Computed values

| Crystal | Symmetry | System | Theory | Remark | Unpaired electron number in the q = 0 state | Unpaired electron number in the q = -1 state | Unpaired electron number in the q = -2 state |
|---|---|---|---|---|---|---|---|
| BaNbSbO₆ | P3̄1c, no. 163 | barium vacancy (VBa) | r2SCAN with HSE06 band edges | further charges may be stable | 0.00 | 1 | 0.00 |